Crystal & Space group & Case & Method & Surface formation energy [J/m^2] \\
\hline
IOF3 & P212121 & (010) surface, ending in F over F, I and O & r²SCAN+rVV10 & 0.23 \\